Computed values

At the r2SCAN+rVV10 level, amorphous HfO2 with 6.7 OH per nm², after adsorbing 3.3 HCl per nm² (1.20 nm² cell) (remark: a rebuilt layer, which a real surface needn't reach; from a provisional projection; one patch of a glass that a learned potential made) shows a mean Cl-Hf ICOHP (added Cl bonded to 1 Hf) of -3.84 eV and a mean Cl-Hf bond order ICOBI (added Cl bonded to 1 Hf) of 0.59.